Compound, Symmetry, Functional, Result
NiRhPt, #107, r2SCAN meta-GGA, "electrons per atom (filled shells, Ni 3d) 8.7; band centre from the Fermi level (filled shells, Ni 3d) -2.26 eV; electrons per atom (filled shells, Rh 4d) 8.2; band centre from the Fermi level (filled shells, Rh 4d) -2.86 eV; electrons per atom (filled shells, Pt 5d) 9.0; band centre from the Fermi level (filled shells, Pt 5d) -3.58 eV"
Ca3LaIr8, #156, r2SCAN meta-GGA, "electrons per atom (filled shells, La 5d) 2.4; band centre from the Fermi level (filled shells, La 5d) -3.01 eV; electrons per atom (filled shells, La 4f) 0.3; band centre from the Fermi level (filled shells, La 4f) -2.01 eV; electrons per atom (filled shells, Ir 5d) 8.1; band centre from the Fermi level (filled shells, Ir 5d) -2.85 eV"
Y2Mg6Zr, #191, r2SCAN meta-GGA, "electrons per atom (filled shells, Y 4d) 2.6; band centre from the Fermi level (filled shells, Y 4d) -1.25 eV; electrons per atom (filled shells, Zr 4d) 3.5; band centre from the Fermi level (filled shells, Zr 4d) -1.13 eV"
RbTlMo2O8, #164, r2SCAN meta-GGA, "electrons per atom (filled shells, Mo 4d) 3.4; band centre from the valence band top (filled shells, Mo 4d) -3.13 eV; electrons per atom (filled shells, O 2p) 4.8; band centre from the valence band top (filled shells, O 2p) -1.50 eV"